Computed values

Calculations on RbHgMnBr5 [C2/c] with r2SCAN+U+rVV10 yield a quadrupole coupling size (Mn) of 9.98 MHz and a highest NQR line (Mn) of 2.70 MHz.

With r2SCAN+rVV10, we obtain for SrCa8As6 [R-3] a volume of 28.8 Å³/atom.

With DFT-r2SCAN, we obtain for BaAu5In2 [Immm] a quadrupole coupling size (In) of 233 MHz and a highest NQR line (In) of 36.4 MHz.

Calculations on Ca2CePuN4 [P2/m] with DFT-r2SCAN yield a volume of 15.4 Å³/atom.

With DFT-r2SCAN, we obtain for Ca2Rh3In [R-3m] a reflectance (450 nm) of 54 %, a reflectance (550 nm) of 66 %, a reflectance (633 nm) of 65 % and a reflectance (650 nm) of 65 %.

With DFT-r2SCAN, we obtain for Sc12Cu5In [Immm] a net moment of 0.00 μB/atom.

With DFT-r2SCAN, we obtain for Ba3YB24 [P4/mmm] a resistivity times mean free path along worst axis of 135 ×10⁻¹⁶ Ω m².

Calculations on C12H12F12 [P-1] with r2SCAN+rVV10 yield an electron mass (at 17° from [01−1]) of 1.6 m_e, an electron mass (at 13° from a) of 2.4 m_e and an electron mass (at 14° from [011]) of 4.3 m_e.

Calculations on C8H5F3O2 [P21/c] with r2SCAN+rVV10 yield an electron mass (at 4° from a) of 4.2 m_e, an electron mass (along b) of 33 m_e and an electron mass (at 4° from the normal to the ab plane) of 33 m_e.

With DFT-r2SCAN, we obtain for BaAlSi [Pnma] a plasma frequency of 2.40 eV, a rms Fermi velocity of 4.88 ×10⁵ m/s, a resistivity times mean free path of 44.9 ×10⁻¹⁶ Ω m², a lowest plasma frequency of 1.69 eV, a highest plasma frequency of 3.05 eV and a resistivity times mean free path along best axis of 29.9 ×10⁻¹⁶ Ω m².

As measured, ZnF2 (rutile, P42/mnm) has a refractive index of 1.497 (single crystal). Calculations on ZnF2 [P42/nmc] with r2SCAN shifted to the HSE06 gap yield a refractive index at long wavelengths of 1.53, an electronic permittivity of 2.33, a refractive index at 589 nm of 1.54, a birefringence at long wavelengths of 0.019, a birefringence at 589 nm of 0.019 and a Abbe number of 80.

With r2SCAN+U, we obtain for CrZrO4 [P1] an elastic constant (C11) of 284 GPa, an elastic constant (C12) of 156 GPa, an elastic constant (C13) of 164 GPa, an elastic constant (C22) of 322 GPa, an elastic constant (C23) of 148 GPa and an elastic constant (C33) of 315 GPa.